First-principles data

[GGA-PBE] HfTi3Si2Ge2 [#69] (remark: doubtful: the cell and its end members may not have kept one structure): ΔE_mix vs. Pmmm Ti2SiGe and Pmmm Hf2SiGe = 15.75 meV atom⁻¹